amorphous InGaZnO4, In atom (bonded to 5 O at 2.03 to 2.24 Å), defect-free, quenched sample 3 | LAK on r2SCAN geometries (remark: such values missed their lab check, which had only other elements; a learned potential made the glass) | QCC C_Q for In-115: -277 MHz